Computed values

formula & symmetry & system & theory & remark & result \\
\hline
Co$_2$NiSi$_6$ (cobalt nickel silicide) & No. 139 & uniaxially strained by -2% along [110] & GGA-PBE & - & calculated band gap 0.00 eV \\
Ca$_3$Ag$_3$P$_2$As & No. 174 & uniaxially strained by -1% along [1-100] & PET-OMat-S (machine-learned potential) & - & strain energy per atom 0.587 meV atom⁻¹; σ$_{uniaxial}$ (tensile > 0) -0.929 GPa \\
InBPAs & No. 6 & - & PET-OMat-S (machine-learned potential) & - & V/N 19.4 A^3/atom \\
ordered Ga$_{0.6}$Al$_{0.4}$P & No. 8 & uniaxially strained by -1% along [100] & DFT-LDA & - & calculated band gap 1.34 eV \\
La2ScInO6 & P21/c & +2.25% shear strain between [010] and [001] & GGA-PBE & - & strain energy per atom 1.410 meV atom⁻¹; tangential stress 1.438 GPa \\
W2S3Se & - & sheet, on the lattice of Re2S3Se & WC & - & calculated minimum direct band gap 1.740 eV \\
ZrTiH2 & Pmmm & - & AM05 & without LO-TO splitting & highest Γ-point phonon frequency 1399 cm-1 \\
ordered Mg$_{0.5}$Zn$_{0.5}$O & No. 156 & P3m1 chemical order, 33% hetero-pairs & r²SCAN & doubtful: it includes the strain energy of another functional's geometry & formation energy from the elements -2.28 eV per atom \\